{"formula": "InGaSe2", "sg": "#8", "case": "two-dimensional (2D) nanosheet, 1 layer", "xc": "rVV10", "remark": "doubtful", "electron affinity [eV]": 4.00}
{"formula": "(11-20)-oriented barium fluorogermanate surface", "sg": "#166", "case": "7.5 Å film", "xc": "vdW-DF-cx", "electron affinity [eV]": 3.45}